First-principles data

formula	system	functional	remark	result
amorphous Si3N4 with 4.3 NH2 and 4.3 NH per nm²	MoO2Cl2 adsorbed on a full inhibitor layer of methanesulfonic acid (bound by MeSO3H + NH2* → CH3SO3* + NH3; 3.4 per nm²), less one molecule per cell,, 1.16 nm² cell	transition-state theory on HSE06-D3(BJ)//r²SCAN+rVV10	not checked against measurements; one patch of a glass that a learned potential made; the slab has a lower form; with estimated vibrations	molecular desorption activation energy from the local Arrhenius slope at 400 °C 1.24 eV; log10[k_des,mol (s⁻¹)] at 250 °C 6.2; log10[k_des,mol (s⁻¹)] at 400 °C 8.9; log10[k_des,mol (s⁻¹)] at 550 °C 10.6
amorphous SiO2 with 4.1 OH per nm²	tetraisopropoxohafnium adsorbed on a full inhibitor layer of acetic acid (bound by AcOH + OH* → C2H3O2* + H2O; 3.4 per nm²), 1.45 nm² cell	transition-state theory on HSE06-D3(BJ)//r²SCAN+rVV10	not checked against measurements; one patch of a glass that a learned potential made; the slab has a lower form; with estimated vibrations	molecular desorption activation energy from the local Arrhenius slope at 250 °C 1.37 eV; log10[k_des,mol (s⁻¹)] at 150 °C 6.8; log10[k_des,mol (s⁻¹)] at 250 °C 9.9; log10[k_des,mol (s⁻¹)] at 350 °C 12.0
bare molybdenum(110)	bis(cyclopentadienyl)dihydridomolybdenum adsorbed on a full inhibitor layer of aniline (bound by aniline → C6H6N* + ½ H2; 2.6 per nm²), slab cell with a surface area of 1.54 nm²	transition-state theory on r²SCAN+rVV10	not checked against measurements; with estimated vibrations	molecular desorption activation energy from the local Arrhenius slope at 250 °C 0.66 eV; log10(A_des / s⁻¹) for molecular desorption at 250 °C 17.0; log10[k_des,mol (s⁻¹)] at 150 °C 9.1; log10[k_des,mol (s⁻¹)] at 250 °C 10.7; log10[k_des,mol (s⁻¹)] at 350 °C 11.7
bare ruthenium(0001)	HfCl4 adsorbed on a full inhibitor layer of pyridine (bound by pyridine → pyridine*; 2.5 per nm²), slab cell with a surface area of 1.57 nm²	transition-state theory on optB88-vdW//r²SCAN+rVV10	not checked against measurements; the inhibitors move aside, over an unknown barrier; with estimated vibrations	molecular desorption activation energy from the local Arrhenius slope at 250 °C 1.10 eV; log10[k_des,mol (s⁻¹)] at 150 °C 4.5; log10[k_des,mol (s⁻¹)] at 250 °C 7.0; log10[k_des,mol (s⁻¹)] at 350 °C 8.7
bare TiN(100) surface	RuO4 adsorbed on a full inhibitor layer of 1,2,4-triazole (bound by triazole → C2H2N3* + ½ H2; 5.6 per nm²), less one molecule per cell,, slab cell with a surface area of 1.78 nm²	transition-state theory on r²SCAN+rVV10	not checked against measurements; with estimated vibrations	molecular desorption activation energy from the local Arrhenius slope at 250 °C 5.53 eV; log10(A_des / s⁻¹) for molecular desorption at 250 °C 17.8; log10[k_des,mol (s⁻¹)] at 150 °C -48.1; log10[k_des,mol (s⁻¹)] at 250 °C -35.5; log10[k_des,mol (s⁻¹)] at 350 °C -26.9
a-HfO2 slab with 6.7 surface OH per nm²	(cyclopentadienyl)tris(dimethylamido)hafnium adsorbed on a full inhibitor layer of pyrrole (bound by pyrrole + OH* → C4H4N* + H2O; 3.3 per nm²), less one molecule per cell,, slab cell with a surface area of 1.19 nm²	transition-state theory on ωB97M-V//r²SCAN+rVV10	not checked against measurements; one patch of a glass that a learned potential made; with estimated vibrations	molecular desorption activation energy from the local Arrhenius slope at 250 °C 1.38 eV; log10[k_des,mol (s⁻¹)] at 150 °C 2.6; log10[k_des,mol (s⁻¹)] at 250 °C 5.8; log10[k_des,mol (s⁻¹)] at 350 °C 7.9
m-ZrO2(-111) hydroxylated with 4.5 bridging OH nm⁻²	trichloro(cyclopentadienyl)hafnium adsorbed, slab cell with a surface area of 1.33 nm²	transition-state theory on ωB97M-V//r²SCAN+rVV10	not checked against measurements; includes a rearrangement of the surface	molecular desorption activation energy from the local Arrhenius slope at 250 °C 3.08 eV; log10[k_des,mol (s⁻¹)] at 150 °C -17.7; log10[k_des,mol (s⁻¹)] at 250 °C -10.7; log10[k_des,mol (s⁻¹)] at 350 °C -6.0; log10[k_des,mol (s⁻¹)] at 450 °C -2.6
amorphous Al2O3 with 7.2 OH per nm²	(benzene)(1,3-cyclohexadiene)ruthenium adsorbed, 1.11 nm² cell	transition-state theory on rev-vdW-DF2//r²SCAN+rVV10	not checked against measurements; includes a surface proton's move; one patch of a glass that a learned potential made; the slab has a lower form	molecular desorption activation energy from the local Arrhenius slope at 250 °C 0.69 eV; log10[k_des,mol (s⁻¹)] at 150 °C 9.3; log10[k_des,mol (s⁻¹)] at 250 °C 10.9; log10[k_des,mol (s⁻¹)] at 350 °C 11.9; log10[k_des,mol (s⁻¹)] at 450 °C 12.7
W(110) with a (2×1) overlayer of 0.5 ML O in threefold hollow sites	(dimethylamino)trimethylsilane adsorbed, slab cell with a surface area of 1.13 nm²	transition-state theory on r²SCAN+rVV10	not checked against measurements	molecular desorption activation energy from the local Arrhenius slope at 250 °C 0.75 eV; log10(A_des / s⁻¹) for molecular desorption at 250 °C 17.8; log10[k_des,mol (s⁻¹)] at 150 °C 8.9; log10[k_des,mol (s⁻¹)] at 250 °C 10.6; log10[k_des,mol (s⁻¹)] at 350 °C 11.7; log10[k_des,mol (s⁻¹)] at 450 °C 12.5
OH-terminated disordered RuO2 layer on Ru(0001) at 3.8 OH/nm², modelling native ruthenium oxide	aniline adsorbed, slab cell with a surface area of 1.57 nm²	transition-state theory on r²SCAN+rVV10	not checked against measurements; one patch of a glass that a learned potential made	molecular desorption activation energy from the local Arrhenius slope at 250 °C 1.77 eV; log10(A_des / s⁻¹) for molecular desorption at 250 °C 18.4; log10[k_des,mol (s⁻¹)] at 150 °C -2.7; log10[k_des,mol (s⁻¹)] at 250 °C 1.4; log10[k_des,mol (s⁻¹)] at 350 °C 4.1; log10[k_des,mol (s⁻¹)] at 450 °C 6.0
a-TiO2 slab with 4.1 surface OH per nm²	aniline adsorbed, slab cell with a surface area of 1.46 nm²	transition-state theory on rev-vdW-DF2//r²SCAN+rVV10	not checked against measurements; one patch of a glass that a learned potential made	molecular desorption activation energy from the local Arrhenius slope at 250 °C 0.99 eV; log10[k_des,mol (s⁻¹)] at 150 °C 6.1; log10[k_des,mol (s⁻¹)] at 250 °C 8.4; log10[k_des,mol (s⁻¹)] at 350 °C 9.9; log10[k_des,mol (s⁻¹)] at 450 °C 11.0
wurtzite CoO(0001) with 5.7 bridging OH per nm² (a model of cobalt's native oxide)	aniline adsorbed, 1.40 nm² cell	transition-state theory on r²SCAN+rVV10	not checked against measurements; includes a rearrangement of the surface	molecular desorption activation energy from the local Arrhenius slope at 250 °C 1.38 eV; log10(A_des / s⁻¹) for molecular desorption at 250 °C 18.0; log10[k_des,mol (s⁻¹)] at 150 °C 1.6; log10[k_des,mol (s⁻¹)] at 250 °C 4.8; log10[k_des,mol (s⁻¹)] at 350 °C 6.9; log10[k_des,mol (s⁻¹)] at 450 °C 8.4
bare platinum(111)	ethanol adsorbed, slab cell with a surface area of 1.07 nm²	transition-state theory on rev-vdW-DF2//r²SCAN+rVV10	this method missed its lab check on desorption; its electronic state is in doubt	molecular desorption activation energy from the local Arrhenius slope at 250 °C 0.55 eV; log10[k_des,mol (s⁻¹)] at 150 °C 9.8; log10[k_des,mol (s⁻¹)] at 250 °C 11.1; log10[k_des,mol (s⁻¹)] at 350 °C 11.9; log10[k_des,mol (s⁻¹)] at 450 °C 12.5
bare Cu(111)	HfCl4 adsorbed on a full inhibitor layer of 1-hexyne (bound by BuCCH → C6H9* + ½ H2; 6.1 per nm²), less one molecule per cell,, 1.48 nm² cell	transition-state theory on rev-vdW-DF2//r²SCAN+rVV10	not checked against measurements; the adsorbed precursor has a lower state, perhaps behind a barrier; with estimated vibrations	molecular desorption activation energy from the local Arrhenius slope at 250 °C 0.36 eV; log10[k_des,mol (s⁻¹)] at 150 °C 12.2; log10[k_des,mol (s⁻¹)] at 250 °C 13.0
a-Si2N2O (NH2: 1.7 nm⁻², OH: 3.4 nm⁻², NH: 3.4 nm⁻²)	PCl3 adsorbed, slab cell with a surface area of 1.18 nm²	transition-state theory on HSE06-D3(BJ)//r²SCAN+rVV10	not checked against measurements; one patch of a glass that a learned potential made; the slab has a lower form	molecular desorption activation energy from the local Arrhenius slope at 250 °C 0.53 eV; log10[k_des,mol (s⁻¹)] at 150 °C 9.8; log10[k_des,mol (s⁻¹)] at 250 °C 11.0; log10[k_des,mol (s⁻¹)] at 350 °C 11.8; log10[k_des,mol (s⁻¹)] at 450 °C 12.4
amorphous Ta2O5 with 4.7 OH per nm²	MoOF4 adsorbed, 1.27 nm² cell	transition-state theory on rev-vdW-DF2//r²SCAN+rVV10	not checked against measurements; includes a surface proton's move; one patch of a glass that a learned potential made; the slab has a lower form	molecular desorption activation energy from the local Arrhenius slope at 250 °C 1.47 eV; log10[k_des,mol (s⁻¹)] at 150 °C 0.8; log10[k_des,mol (s⁻¹)] at 250 °C 4.1; log10[k_des,mol (s⁻¹)] at 350 °C 6.4; log10[k_des,mol (s⁻¹)] at 450 °C 8.0
amorphous WO3 with an OH density of 4.1 nm⁻², as a model of native W oxide	bis(cyclopentadienyl)dihydridomolybdenum adsorbed, slab cell with a surface area of 1.46 nm²	transition-state theory on HSE06-D3(BJ)//r²SCAN+rVV10	not checked against measurements; one patch of a glass that a learned potential made	molecular desorption activation energy from the local Arrhenius slope at 250 °C 1.23 eV; log10[k_des,mol (s⁻¹)] at 150 °C 2.9; log10[k_des,mol (s⁻¹)] at 250 °C 5.7; log10[k_des,mol (s⁻¹)] at 350 °C 7.6; log10[k_des,mol (s⁻¹)] at 450 °C 9.0
pristine C54-TiSi2(001)	pyridine adsorbed, slab cell with a surface area of 1.57 nm²	transition-state theory on optB88-vdW//r²SCAN+rVV10	not checked against measurements; the slab has a lower form	molecular desorption activation energy from the local Arrhenius slope at 250 °C 1.38 eV; log10[k_des,mol (s⁻¹)] at 150 °C 1.5; log10[k_des,mol (s⁻¹)] at 250 °C 4.6; log10[k_des,mol (s⁻¹)] at 350 °C 6.8; log10[k_des,mol (s⁻¹)] at 450 °C 8.3